At the MACE-MPA-0 (machine-learned potential) level, ordered Hf0.5Zr0.5Ge0.5Si0.5O4 in I-4 (1 + 1 superlattice) shows a modulus of rigidity (Hill average) of 90.38 GPa, a VRH Young's modulus of 238.0 GPa, an elastic constant C11 of 387.1 GPa, an elastic constant C12 of 158.7 GPa, an elastic constant C13 of 143.4 GPa and an elastic constant C33 of 300.3 GPa.